Relaxed structures from a DFT study of one NO molecule in organosilicate glass (SiCOH) with one methyl group to each Si (modelled as Si22C22O33H66)

They can include metastable forms, forms that only their symmetry keeps from distorting, and reference structures, such as a clean host or a free molecule. Many lattices were held, and may come from another functional. Learned potentials proposed many of the starting structures, and made any amorphous part.

A cell of the film with one added NO (22 C, 66 H, 1 N, 34 O and 22 Si atoms, net moment 1 μB), relaxed in r2SCAN+rVV10:
145
Lattice="11.8319 -0.1017 0.5703 -0.1065 12.2159 -0.0664 0.5727 -0.072 11.2829" pbc="T T T"
H 1.706 7.811 0.314
Si 1.742 1.047 0.508
H 2.672 6.338 0.533
O 5.175 1.991 0.729
O 1.285 11.693 0.723
H 4.818 6.372 0.857
H 11.238 1.625 1.022
O 11.641 5.215 0.978
C 5.543 5.571 1.031
C 1.989 7.035 1.03
H 5.001 4.621 1.097
Si 7.35 11.336 1.165
O 7.222 9.739 1.424
H 9.794 11.495 1.412
Si 0.52 6.113 1.638
H 9.108 0.851 1.717
Si 8.157 8.441 1.672
O 0.105 9.574 1.75
H 3.363 9.726 1.721
C 8.924 11.995 1.849
O 2.183 1.743 1.916
H 2.534 7.499 1.856
O 6.045 12.045 1.855
Si 5.701 1.373 2.128
Si 1.158 10.773 2.062
O 7.269 7.333 2.414
H 10.006 3.146 2.51
O 6.971 2.211 2.634
Si 6.499 5.915 2.561
O 9.391 8.865 2.624
C 2.825 10.168 2.566
O 0.975 4.988 2.718
O 7.605 4.767 2.855
O 11.259 6.994 2.906
H 3.438 11 2.936
H 8.968 11.845 2.933
O 4.487 1.427 3.204
Si 10.885 8.553 3.173
Si 2.962 1.969 3.309
O 0.491 11.677 3.25
H 2.776 9.422 3.366
C 9.6 2.953 3.51
Si 7.785 3.302 3.55
O 2.987 3.543 3.667
H 9.847 1.925 3.791
O 5.548 5.978 3.874
H 5.918 10.529 3.891
Si 1.984 4.796 3.97
O 2.913 6.127 4.123
H 10.12 3.634 4.194
O 2.207 1.179 4.504
H 7.181 9.498 4.578
Si 1.033 0.067 4.759
Si 4.346 6.468 4.834
C 6.351 10.168 4.829
O 4.411 8.081 4.982
C 10.939 8.914 4.974
C 7.036 3.229 5.244
H 5.951 3.363 5.177
H 10.399 9.838 5.204
H 11.964 9.033 5.332
H 0.355 3.632 5.385
H 6.754 11.03 5.369
C 0.998 4.51 5.493
H 10.478 8.099 5.54
O 1.508 11.102 5.622
H 11.033 1.605 5.669
H 7.218 2.246 5.695
H 0.357 5.377 5.693
Si 5.086 9.295 5.832
H 7.435 3.991 5.918
H 1.819 8.04 5.94
H 10.584 -0.023 6.193
C 11.404 0.703 6.161
H 9.175 6.229 6.297
H 7.407 6.267 6.326
H 8.311 7.775 6.265
O 3.913 10.314 6.291
H 1.633 4.35 6.367
H 4.271 4.535 6.357
C 4.431 5.614 6.469
C 8.307 6.768 6.693
Si 2.35 10.317 6.776
C 1.708 8.576 6.889
N 3.155 1.968 7.027
H 5.392 5.759 6.97
H 10.137 4.137 7.123
H 3.651 5.997 7.135
H 11.653 0.956 7.197
H 0.649 8.55 7.172
O 5.746 8.642 7.17
H 7.642 0.108 7.261
H 8.998 2.816 7.418
O 2.134 2.094 7.579
H 2.262 8.021 7.655
H 8.724 11.177 7.839
C 9.828 3.381 7.853
H 10.671 2.696 7.985
H 1.524 5.684 8.116
C 8.1 12.044 8.089
H 8.874 0.657 8.409
C 2.239 11.215 8.393
Si 8.361 6.858 8.536
H 1.343 11.842 8.452
H 3.109 11.862 8.534
H 4.732 3.095 8.581
Si 5.904 8.704 8.785
O 9.741 7.618 8.961
H 1.85 4.223 9.062
C 1.661 5.299 9.13
O 8.317 5.373 9.211
O 7.117 7.694 9.153
O 6.246 10.219 9.238
H 2.203 10.533 9.248
H 11.468 10.023 9.328
Si 9.379 4.147 9.474
H 4.193 7.1 9.474
H 3.528 8.75 9.483
Si 6.977 11.637 9.49
C 5.019 3.248 9.626
H 5.992 3.749 9.629
H 2.547 5.778 9.555
O 5.94 0.562 9.726
C 4.415 8.148 9.697
H 0.612 1.448 10.091
H 4.295 3.937 10.076
O 10.73 4.764 10.135
H 7.836 2.369 10.226
C 10.917 9.862 10.261
H 10.054 10.535 10.258
Si 10.405 8.102 10.371
Si 5.073 1.657 10.552
C 8.678 2.917 10.654
Si 11.997 5.569 10.703
O 11.716 7.178 10.652
O 3.576 1.06 10.768
H 4.613 8.223 10.771
O 7.865 11.552 10.848
H 9.451 2.181 10.907
H 1.005 2.906 11.037
C 0.848 1.825 11.092
H 11.579 10.139 11.088
H 6.778 5.46 11.442
O 9.305 7.82 11.546
H 8.34 3.382 11.586

A cell of the film with one added NO (22 C, 66 H, 1 N, 34 O and 22 Si atoms, net moment 1 μB), relaxed in r2SCAN+rVV10:
145
Lattice="11.8319 -0.1017 0.5703 -0.1065 12.2159 -0.0664 0.5727 -0.072 11.2829" pbc="T T T"
H 1.681 7.775 0.324
H 7.887 3.512 0.394
Si 1.757 0.997 0.456
H 2.654 6.31 0.564
O 5.203 1.974 0.679
O 1.16 11.682 0.673
H 4.784 6.42 0.829
H 11.335 1.81 0.889
O 11.651 5.148 0.945
C 1.955 7.001 1.046
C 5.465 5.6 1.075
H 4.878 4.681 1.189
Si 7.42 11.396 1.19
O 7.272 9.798 1.412
H 9.863 11.542 1.458
Si 0.474 6.075 1.62
H 3.272 9.725 1.607
Si 8.131 8.469 1.736
O 0.041 9.552 1.743
H 9.183 0.895 1.784
O 2.196 1.695 1.863
H 2.478 7.471 1.882
C 8.992 12.037 1.898
O 6.114 12.096 1.883
Si 1.083 10.768 2.02
Si 5.731 1.417 2.102
O 7.15 7.423 2.449
H 9.982 3.255 2.456
C 2.776 10.187 2.467
O 6.969 2.306 2.601
Si 6.408 5.992 2.602
O 9.333 8.862 2.748
O 0.895 4.992 2.757
O 11.173 6.96 2.811
H 3.4 11.036 2.777
O 7.541 4.87 2.895
H 9.029 11.868 2.98
O 4.506 1.464 3.166
Si 10.855 8.508 3.183
O 0.441 11.687 3.211
Si 2.966 1.962 3.253
H 2.772 9.468 3.292
C 9.592 3.077 3.465
Si 7.772 3.388 3.535
O 2.95 3.541 3.591
H 9.863 2.06 3.764
O 5.455 6.07 3.913
H 5.605 10.577 3.946
Si 1.927 4.752 3.984
H 10.11 3.781 4.128
O 2.823 6.096 4.206
O 2.235 1.148 4.446
H 6.91 9.515 4.488
Si 1.065 0.035 4.71
H 0.279 8.877 4.695
C 6.119 10.192 4.832
Si 4.251 6.468 4.912
C 11.053 8.772 4.989
C 7.053 3.275 5.236
H 5.965 3.388 5.183
O 4.242 8.075 5.151
H 0.278 3.52 5.311
H 10.624 9.728 5.307
H 6.592 11.037 5.342
C 0.982 4.334 5.506
H 10.56 7.973 5.55
O 1.585 11.008 5.46
H 10.99 1.461 5.656
H 7.261 2.295 5.678
H 7.445 4.046 5.906
H 0.408 5.2 5.855
Si 4.975 9.294 5.951
C 11.503 0.674 6.216
H 1.644 4.014 6.316
H 8.327 7.771 6.348
H 4.297 4.48 6.367
H 9.152 6.204 6.388
H 7.385 6.286 6.369
H 1.811 8.014 6.369
H 10.761 -0.087 6.478
O 5.086 0.856 6.455
N 4.241 1.657 6.47
C 4.405 5.561 6.511
O 3.834 10.264 6.575
C 8.287 6.76 6.766
Si 2.228 10.398 6.833
H 5.368 5.739 6.999
H 11.875 1.113 7.147
H 10.04 4.026 7.115
H 0.397 8.742 7.142
C 1.492 8.721 7.144
H 7.751 0.007 7.247
H 3.621 5.883 7.204
O 5.797 8.669 7.21
H 8.796 2.818 7.463
C 9.695 3.3 7.859
H 8.851 11.144 7.904
H 10.472 2.537 7.955
H 2.616 0.303 8.111
H 1.567 5.758 8.111
H 1.811 8.328 8.116
C 8.204 12.008 8.097
C 1.945 11.595 8.214
H 0.884 11.855 8.29
H 8.95 0.651 8.381
Si 8.303 6.828 8.611
H 4.351 2.997 8.655
Si 5.91 8.718 8.833
H 1.866 4.236 8.962
C 1.69 5.308 9.101
O 9.644 7.647 9.053
O 7.001 7.581 9.222
H 2.254 11.196 9.185
O 8.32 5.341 9.275
O 6.416 10.178 9.311
H 5.84 3.631 9.384
H 3.878 7.427 9.353
H 11.482 9.973 9.434
Si 9.374 4.104 9.492
Si 7.079 11.635 9.505
C 4.879 3.151 9.601
H 2.583 5.74 9.561
H 3.606 9.172 9.556
O 6.009 0.537 9.68
C 4.33 8.363 9.694
H 0.711 1.48 9.984
O 10.783 4.698 10.047
H 4.29 3.859 10.195
H 7.825 2.405 10.395
Si 10.377 8.073 10.445
C 10.921 9.823 10.36
H 10.075 10.516 10.355
Si 5.085 1.572 10.522
C 8.718 2.928 10.745
Si 12.01 5.524 10.672
O 11.683 7.123 10.651
O 3.645 0.863 10.784
H 4.52 8.271 10.768
H 1.242 2.933 10.866
O 7.949 11.645 10.878
C 0.969 1.88 10.969
H 9.474 2.167 10.973
H 11.586 10.078 11.192
H 6.716 5.399 11.506
O 9.323 7.78 11.658

A cell of the film with one added NO (22 C, 66 H, 1 N, 34 O and 22 Si atoms, net moment 1 μB), relaxed in r2SCAN+rVV10:
145
Lattice="11.8319 -0.1017 0.5703 -0.1065 12.2159 -0.0664 0.5727 -0.072 11.2829" pbc="T T T"
H 1.719 7.649 0.108
Si 1.762 0.762 0.321
H 2.704 6.173 0.252
H 6.371 5.096 0.404
H 5.173 6.385 0.495
O 8.732 7.844 0.526
O 5.2 1.611 0.649
H 8.555 3.946 0.625
H 11.314 1.492 0.72
O 1.282 11.463 0.714
C 1.989 6.821 0.771
C 5.57 5.511 1.022
H 4.772 4.762 1.095
Si 0.484 5.866 1.227
Si 7.256 11.069 1.433
H 9.005 0.673 1.622
O 2.141 1.65 1.636
H 2.494 7.235 1.648
H 9.722 11.314 1.648
O 0.13 9.312 1.664
H 3.352 9.422 1.776
O 7.21 9.515 1.911
Si 8.209 8.237 2.005
Si 1.157 10.519 2.037
C 8.833 11.872 1.956
O 5.998 11.856 2.119
Si 5.604 1.183 2.152
O 0.835 4.754 2.359
O 11.142 6.718 2.394
O 6.794 2.162 2.615
O 7.425 6.985 2.636
C 2.812 9.93 2.58
Si 6.162 5.962 2.704
H 9.359 4.232 2.754
H 3.434 10.77 2.914
O 9.463 8.634 2.957
H 8.852 11.941 3.05
O 4.311 1.31 3.124
Si 2.799 1.895 3.089
Si 11.024 8.181 3.093
H 9.678 2.552 3.204
O 0.434 11.359 3.232
O 2.853 3.475 3.426
H 2.723 9.242 3.428
C 9.164 3.467 3.513
O 6.604 4.652 3.551
O 4.987 6.694 3.551
Si 1.714 4.615 3.718
Si 7.343 3.213 3.75
O 2.496 6.005 4.044
H 5.881 9.677 4.091
O 1.907 1.189 4.231
H 0.731 7.694 4.312
H 9.63 3.821 4.44
Si 0.761 0.087 4.598
Si 3.901 6.475 4.737
H 10.6 1.388 4.79
C 11.592 8.101 4.839
C 0.63 4.179 5.139
H 6.73 8.512 5.108
C 6.098 9.406 5.129
H 11.73 9.09 5.282
H 5.836 2.136 5.36
C 6.864 2.515 5.398
O 3.643 7.92 5.43
H 11.792 3.251 5.465
H 10.891 7.541 5.464
C 10.975 0.745 5.591
H 4.601 4.259 5.557
H 6.672 10.221 5.584
H 7.516 1.677 5.67
H 10.233 -0.04 5.764
O 1.183 11.451 5.805
H 1.218 3.891 6.017
H 11.847 4.942 5.986
C 4.451 5.248 5.999
O 3.635 10.481 5.962
Si 4.535 9.14 6.054
H 3.534 1.35 6.209
H 6.919 3.261 6.196
H 8.455 7.463 6.219
H 7.806 5.825 6.363
H 11.047 1.34 6.505
H 5.391 5.564 6.464
O 9.231 9.882 6.489
H 9.527 6.126 6.648
H 3.707 5.167 6.798
C 8.521 6.535 6.795
Si 2.515 11.353 6.767
C 3.333 0.818 7.144
H 9.368 3.812 7.063
N 10.151 9.658 7.17
O 4.811 8.78 7.623
H 4.283 0.693 7.675
H 1.493 6.066 7.665
H 8.515 0.337 7.82
H 2.677 1.438 7.765
H 8.246 2.683 7.84
H 9.985 2.397 7.919
C 9.217 3.173 7.938
H 1.643 9.503 8.162
C 2.062 10.501 8.339
H 4.766 2.787 8.534
H 2.099 4.661 8.561
Si 8.197 6.818 8.591
C 1.712 5.681 8.667
O 6.834 10.078 8.749
H 9.511 11.54 8.691
C 8.767 0.005 8.831
O 6.712 7.425 8.82
Si 5.832 8.792 8.88
H 1.336 11.079 8.914
H 2.951 10.386 8.966
H 2.506 6.302 9.093
O 9.301 7.86 9.184
H 9.085 0.877 9.408
O 8.297 5.417 9.419
Si 9.346 4.156 9.491
O 10.881 4.721 9.526
H 11.239 10.084 9.528
C 5.065 2.894 9.579
H 6.037 3.398 9.606
Si 7.229 11.418 9.578
O 6.046 0.201 9.663
H 0.598 0.892 9.868
H 4.347 3.561 10.07
Si 12.019 5.594 10.27
H 1.138 2.491 10.436
Si 5.129 1.278 10.461
O 11.501 7.122 10.468
Si 10.218 8.122 10.505
C 4.936 8.889 10.481
C 10.83 9.848 10.513
O 3.647 0.625 10.639
H 4.208 8.083 10.586
H 4.404 9.842 10.589
C 0.907 1.467 10.747
H 10.031 10.56 10.723
C 9.021 3.209 11.044
H 8.022 2.764 11.091
O 7.621 11.025 11.106
H 9.761 2.409 11.162
H 5.651 8.811 11.309
H 11.627 9.976 11.252
O 12.297 4.95 11.752

A cell of the film with one added NO (22 C, 66 H, 1 N, 34 O and 22 Si atoms, net moment 1 μB), relaxed in r2SCAN+rVV10:
145
Lattice="11.8319 -0.1017 0.5703 -0.1065 12.2159 -0.0664 0.5727 -0.072 11.2829" pbc="T T T"
H 1.729 7.638 0.114
Si 1.747 0.771 0.328
H 2.706 6.157 0.274
H 6.399 5.103 0.407
H 5.195 6.386 0.486
O 8.723 7.86 0.528
O 5.181 1.618 0.644
H 8.55 3.943 0.624
O 1.311 11.46 0.716
H 11.274 1.425 0.774
C 1.99 6.812 0.784
C 5.591 5.514 1.018
H 4.796 4.763 1.085
Si 0.477 5.867 1.231
Si 7.244 11.079 1.42
H 8.984 0.693 1.541
O 2.128 1.656 1.644
H 9.71 11.342 1.608
H 2.49 7.23 1.662
O 0.138 9.317 1.665
H 3.363 9.408 1.792
O 7.211 9.532 1.922
C 8.822 11.904 1.907
Si 8.209 8.253 2.011
Si 1.172 10.518 2.039
Si 5.595 1.194 2.144
O 5.992 11.869 2.111
O 0.815 4.752 2.364
O 11.138 6.726 2.392
O 6.784 2.176 2.602
O 7.424 7.003 2.646
C 2.82 9.919 2.592
H 9.365 4.226 2.735
Si 6.168 5.97 2.704
H 3.444 10.756 2.93
O 9.468 8.649 2.956
H 8.852 12.01 2.998
O 4.306 1.32 3.124
Si 2.794 1.903 3.092
Si 11.027 8.189 3.093
H 9.677 2.545 3.187
O 0.449 11.365 3.231
O 2.847 3.483 3.425
H 2.722 9.231 3.439
C 9.168 3.463 3.496
O 4.979 6.692 3.541
O 6.614 4.662 3.553
Si 7.346 3.219 3.74
Si 1.702 4.616 3.718
O 2.484 6.008 4.036
H 5.895 9.642 4.121
O 1.907 1.199 4.24
H 0.735 7.701 4.311
H 9.637 3.816 4.421
Si 0.77 0.086 4.601
Si 3.892 6.47 4.727
H 10.612 1.386 4.794
C 11.595 8.104 4.839
C 0.625 4.185 5.146
H 6.723 8.466 5.141
C 6.101 9.366 5.16
H 11.729 9.093 5.284
H 5.851 2.132 5.356
C 6.876 2.517 5.389
O 3.628 7.911 5.426
H 11.786 3.255 5.48
H 4.591 4.251 5.538
H 10.894 7.542 5.462
C 10.981 0.738 5.594
H 6.68 10.173 5.621
H 7.535 1.683 5.658
H 10.236 -0.047 5.757
O 1.2 11.449 5.804
H 1.219 3.901 6.021
H 11.844 4.949 5.993
C 4.445 5.239 5.982
O 3.649 10.471 5.982
Si 4.526 9.115 6.07
H 3.57 1.339 6.175
H 6.932 3.263 6.185
H 8.467 7.45 6.215
H 5.39 5.552 6.441
H 7.823 5.81 6.37
H 11.046 1.328 6.511
O 9.248 9.859 6.48
H 9.542 6.119 6.657
H 3.707 5.158 6.787
C 8.534 6.526 6.798
Si 2.531 11.362 6.769
C 3.362 0.826 7.118
H 9.387 3.8 7.062
N 10.156 9.666 7.186
O 4.78 8.735 7.638
H 4.309 0.703 7.655
H 2.709 1.463 7.726
H 1.496 6.086 7.668
H 8.477 0.321 7.808
H 8.251 2.686 7.841
H 9.987 2.384 7.93
C 9.226 3.168 7.94
H 1.659 9.535 8.193
C 2.072 10.537 8.354
H 4.789 2.804 8.519
H 2.112 4.686 8.566
Si 8.205 6.817 8.591
C 1.717 5.703 8.671
O 6.787 10.075 8.737
H 9.471 11.527 8.686
C 8.728 -0.005 8.821
O 6.716 7.415 8.814
Si 5.815 8.768 8.884
H 1.338 11.122 8.913
H 2.957 10.439 8.99
H 2.506 6.33 9.097
O 9.297 7.872 9.184
H 9.047 0.87 9.394
O 8.314 5.42 9.425
Si 9.359 4.155 9.491
O 10.894 4.718 9.52
H 11.247 10.088 9.531
C 5.082 2.909 9.568
H 6.061 3.4 9.601
Si 7.191 11.409 9.571
O 6.011 0.196 9.663
H 0.559 0.898 9.896
H 4.369 3.589 10.05
Si 12.021 5.601 10.27
Si 5.112 1.294 10.453
H 1.051 2.496 10.512
O 11.491 7.125 10.471
Si 10.213 8.131 10.508
C 4.937 8.847 10.495
C 10.829 9.856 10.513
O 3.615 0.675 10.623
H 4.245 8.012 10.614
H 4.367 9.777 10.602
H 10.029 10.57 10.714
C 0.86 1.454 10.79
C 9.036 3.204 11.042
H 8.045 2.741 11.081
O 7.589 11.008 11.095
H 9.791 2.419 11.165
H 5.664 8.805 11.314
H 11.619 9.985 11.26
O 12.296 4.954 11.751

A cell of the film (22 C, 66 H, 33 O and 22 Si atoms), relaxed in r2SCAN+rVV10:
143
Lattice="11.8319 -0.1017 0.5703 -0.1065 12.2159 -0.0664 0.5727 -0.072 11.2829" pbc="T T T"
H 1.733 7.767 0.287
Si 1.754 1.03 0.432
O 8.772 7.864 0.389
H 8.254 3.504 0.495
O 5.242 1.947 0.6
H 2.712 6.312 0.572
H 4.915 6.358 0.748
O 1.137 11.724 0.661
H 11.385 1.978 0.878
O 11.683 5.15 0.894
C 1.991 7.001 1.024
C 5.56 5.536 1.073
H 4.943 4.639 1.2
Si 7.458 11.397 1.216
O 7.293 9.8 1.448
H 3.275 9.757 1.546
H 9.897 11.553 1.491
Si 0.499 6.076 1.575
O 0.056 9.57 1.724
H 9.21 0.897 1.841
O 2.186 1.748 1.831
Si 8.156 8.469 1.756
H 2.484 7.487 1.87
C 9.023 12.036 1.94
O 6.143 12.11 1.879
Si 5.745 1.43 2.048
Si 1.089 10.794 1.999
C 2.793 10.221 2.413
O 6.967 2.347 2.542
O 7.184 7.409 2.459
Si 6.429 5.987 2.63
H 9.978 3.22 2.701
O 0.905 5.001 2.725
O 11.194 6.967 2.747
H 3.419 11.072 2.71
O 9.356 8.862 2.77
O 7.537 4.877 3.042
H 9.063 11.849 3.018
O 4.509 1.501 3.095
Si 2.972 1.997 3.218
Si 10.889 8.505 3.165
H 2.805 9.506 3.242
O 0.458 11.698 3.206
Si 7.695 3.357 3.61
O 2.961 3.572 3.585
C 9.511 3.022 3.673
O 5.407 6.122 3.881
H 5.588 10.537 3.888
H 9.741 1.992 3.96
Si 1.918 4.772 3.971
O 2.792 6.126 4.225
O 2.256 1.176 4.413
H 9.986 3.698 4.394
H 6.945 9.578 4.49
Si 1.113 0.044 4.694
H 0.358 8.78 4.659
C 6.112 10.222 4.794
Si 4.229 6.508 4.909
C 11.128 8.729 4.971
H 5.744 3.268 5.084
C 6.822 3.135 5.23
O 4.226 8.114 5.163
H 0.273 3.508 5.279
H 10.749 9.697 5.312
H 6.529 11.116 5.27
O 1.667 11.014 5.415
C 0.95 4.343 5.476
H 10.607 7.943 5.527
H 6.978 2.121 5.617
H 11.015 1.421 5.68
H 0.347 5.198 5.801
Si 5.001 9.322 5.944
H 7.154 3.845 5.993
C 11.568 0.664 6.241
H 1.602 4.054 6.307
H 8.303 7.612 6.324
H 4.317 4.526 6.383
H 7.511 6.04 6.372
H 9.276 6.136 6.431
C 4.423 5.609 6.507
H 1.867 8.047 6.451
H 10.856 -0.108 6.551
O 3.889 10.299 6.612
C 8.351 6.614 6.773
Si 2.277 10.448 6.822
H 5.398 5.8 6.967
H 11.964 1.138 7.145
H 9.973 3.945 7.087
H 0.422 8.825 7.103
H 3.659 5.937 7.219
O 5.865 8.694 7.175
C 1.514 8.792 7.173
H 7.767 -0.061 7.266
H 8.68 2.812 7.502
C 9.632 3.231 7.843
H 10.362 2.419 7.879
H 8.937 11.162 7.923
H 2.603 0.412 8.003
H 1.678 5.857 8.108
C 8.237 11.984 8.114
H 1.769 8.443 8.179
C 1.975 11.689 8.158
H 0.906 11.907 8.257
H 8.926 0.668 8.389
H 4.535 2.755 8.449
Si 8.314 6.745 8.615
Si 5.96 8.66 8.801
H 1.998 4.32 8.921
C 1.789 5.381 9.088
O 9.581 7.673 9.057
H 2.33 11.342 9.132
H 5.984 3.424 9.219
O 6.934 7.411 9.155
H 3.785 7.583 9.229
O 8.41 5.293 9.344
C 4.999 2.986 9.414
O 6.62 10.03 9.35
H 11.495 9.967 9.419
Si 9.46 4.044 9.495
H 3.721 9.332 9.536
Si 7.15 11.543 9.53
H 2.657 5.823 9.585
C 4.34 8.434 9.631
O 5.988 0.339 9.708
H 4.394 3.758 9.905
O 10.92 4.626 9.925
H 0.648 1.43 9.995
C 10.942 9.813 10.349
Si 10.365 8.072 10.429
H 10.108 10.521 10.364
Si 5.116 1.479 10.463
H 7.898 2.483 10.622
Si 12.067 5.52 10.615
O 11.659 7.097 10.589
H 1.316 2.929 10.68
H 4.505 8.256 10.698
O 3.644 0.863 10.768
C 8.886 2.905 10.82
C 0.983 1.915 10.916
H 9.587 2.071 10.935
O 8.018 11.634 10.901
H 11.618 10.046 11.178
H 6.85 5.274 11.549

A cell of the film (22 C, 66 H, 33 O and 22 Si atoms), relaxed in r2SCAN+rVV10:
143
Lattice="11.8319 -0.1017 0.5703 -0.1065 12.2159 -0.0664 0.5727 -0.072 11.2829" pbc="T T T"
H 6.003 5.232 0.296
H 1.627 7.707 0.252
Si 1.698 0.928 0.401
H 2.597 6.237 0.483
O 5.169 1.806 0.674
H 11.236 1.633 0.815
H 8.287 4.272 0.838
O 11.581 5.087 0.835
H 4.76 6.376 0.804
O 1.212 11.627 0.786
C 1.896 6.923 0.966
C 5.341 5.505 1.123
Si 7.278 11.199 1.169
H 4.647 4.677 1.307
O 7.194 9.593 1.413
H 9.727 11.415 1.366
Si 0.412 5.996 1.523
H 9.011 0.753 1.688
O 2.096 1.805 1.717
Si 8.184 8.333 1.671
H 3.299 9.607 1.695
H 2.413 7.381 1.814
O 0.049 9.481 1.76
C 8.854 11.895 1.821
O 5.985 11.9 1.901
Si 5.603 1.226 2.12
Si 1.11 10.667 2.099
O 7.356 7.109 2.288
H 9.732 3.389 2.558
Si 6.289 5.94 2.635
C 2.785 10.051 2.554
O 6.816 2.103 2.696
O 0.832 4.91 2.658
O 11.122 6.882 2.729
O 9.328 8.796 2.725
H 3.41 10.879 2.912
H 8.924 11.746 2.904
O 4.31 1.312 3.106
Si 2.836 1.998 3.137
Si 10.848 8.423 3.167
O 7.099 4.685 3.252
O 0.462 11.514 3.338
H 2.742 9.309 3.359
C 9.377 3.054 3.538
O 2.968 3.578 3.475
H 5.86 9.761 3.589
H 9.726 2.027 3.689
Si 7.537 3.184 3.696
O 5.3 6.5 3.791
Si 1.867 4.725 3.893
O 2.694 6.109 4.138
O 1.958 1.337 4.314
H 9.863 3.691 4.287
H 6.967 8.684 4.448
C 6.308 9.549 4.564
Si 0.977 0.108 4.75
H 0.292 8.719 4.692
H 6.921 10.413 4.845
Si 4.093 6.543 4.864
C 11.063 8.628 4.984
H 0.233 3.429 5.176
H 10.639 9.574 5.332
H 5.867 2.693 5.44
C 6.955 2.816 5.417
C 0.926 4.245 5.401
O 3.944 8.088 5.35
H 10.7 1.294 5.536
H 10.569 7.816 5.525
O 1.69 11.366 5.702
H 7.397 1.879 5.778
H 0.342 5.094 5.775
Si 5.007 9.245 5.817
H 3.903 1.411 6.015
H 4.469 4.379 5.983
H 7.223 3.606 6.126
O 4.193 10.614 6.076
C 11.299 0.63 6.164
H 1.589 3.907 6.203
H 8.327 7.637 6.23
C 4.409 5.426 6.3
H 9.141 6.068 6.361
H 7.377 6.16 6.38
H 10.558 12.006 6.402
C 8.289 6.659 6.719
Si 2.963 11.451 6.739
H 5.341 5.674 6.816
C 3.646 0.985 6.989
H 3.601 5.507 7.034
H 11.573 1.181 7.07
H 7.264 11.566 7.115
O 5.699 8.744 7.202
H 9.604 3.267 7.413
H 2.885 1.623 7.455
H 4.542 1.002 7.616
H 8.46 10.528 7.91
H 1.638 5.663 8.04
C 7.887 11.458 8.01
H 8.7 0.077 8.101
H 8.24 2.467 8.213
H 2.067 9.682 8.199
C 2.461 10.694 8.347
C 9.249 2.865 8.368
H 9.902 2.029 8.641
Si 8.352 6.844 8.554
H 4.452 3.082 8.693
Si 5.788 8.59 8.813
H 1.678 11.285 8.831
H 1.847 4.119 8.88
O 9.73 7.615 8.949
C 1.718 5.196 9.027
H 3.305 10.647 9.043
O 7.123 7.728 9.131
H 3.39 8.024 9.121
H 11.487 9.987 9.238
O 8.296 5.389 9.286
H 4.469 6.631 9.359
H 2.613 5.587 9.513
C 4.353 7.707 9.529
O 5.909 10.062 9.499
Si 6.828 11.404 9.514
O 5.95 0.485 9.62
H 5.911 3.6 9.552
C 4.921 3.145 9.678
Si 9.269 4.139 9.708
O 10.8 4.692 9.849
H 0.53 1.05 9.958
C 10.996 9.819 10.202
H 4.327 3.827 10.296
Si 10.475 8.064 10.328
H 10.124 10.482 10.252
Si 5.043 1.504 10.502
H 1.051 2.651 10.537
O 11.766 7.088 10.526
Si 12.024 5.474 10.551
H 4.33 7.873 10.609
O 3.576 0.821 10.709
C 0.83 1.624 10.842
O 7.754 11.416 10.852
H 11.697 10.096 10.996
C 8.753 3.447 11.333
H 7.723 3.081 11.351
H 9.407 2.605 11.588
O 9.443 7.802 11.564
